Measurements on Sn (Fd-3m) find a C44 of 36 GPa (gray tin (α), single crystal).
Task: estimate the GGA-PBEsol result for diamond cubic Sn.
Answer: elastic stiffness c33 62.4 GPa, elastic stiffness c44 28.3 GPa and elastic stiffness c66 28.3 GPa

Q: What does OFR2 give for paraelectric SbSI?
A: The elastic stiffness c33 is 24.5 GPa, the elastic stiffness c44 is 18.8 GPa and the elastic stiffness c66 is 8.3 GPa.